Simulation summary

Compound	Case	Theory	Remark	Equilibrium charge state for EF = E_VBM of 4H-SiC [e]	Equilibrium charge state at EF = EC in 4H-SiC [e]
an O vacancy with added H near the interface of SiO2 on the polar faces of 4H-SiC (model 3)	0.8 Å into the amorphous SiO2 from interface 1, the Si face, (0001), of 4H-SiC against SiO2	TASK	one site in one model; shallow levels aren't counted; its depth differs with its charge	1	-1